{"compound": "bixbyite In2O3", "space_group": "Ia-3", "system": "C on O's site next to F on O's site, charge +1", "method": "DFT-r2SCAN", "remark": "such values missed their lab check, which had only other elements", "initial-state chemical shift of the indium 3d binding energy for one atom 1.8 Å from the centre of the defect, referenced to the perfect lattice [eV]": 0.33, "initial-state chemical shift of the indium 3d binding energy for one atom 1.9 Å from the centre of the defect, referenced to the perfect lattice [eV]": 0.18, "initial-state chemical shift of the indium 3d binding energy for one atom 2.5 Å from the centre of the defect, referenced to the perfect lattice [eV]": 0.42, "initial-state chemical shift of the indium 3d binding energy for one atom 3.4 Å from the centre of the defect, referenced to the perfect lattice [eV]": 0.47, "initial-state In 3d BE shift vs. pristine bulk (one atom at 3.6 Å from the defect center, lower-valued of 2 distinct environments there) [eV]": 0.21, "In 3d BE shift vs. defect-free bulk in the initial-state approximation (single atom 3.6 Å from the defect centre, higher-valued of 2 environments at this distance) [eV]": 0.59}